Computed values

Task: estimate the DFT (r2SCAN) result for a neutral H interstitial in Nb5Ge2Sb (I4/mcm) (32-atom cell, from the pure elements).
Answer: defect formation enthalpy ΔHf -0.45 eV

Q: What does SevenNet-l3i5+D3(BJ) (machine-learned potential) give for the neutral N_Sc defect in Ga2 N4 Sc1 Y1 (#10) (32-atom cell, μi = μi(pure element))?
A: The defect formation enthalpy ΔHf is 6.87 eV.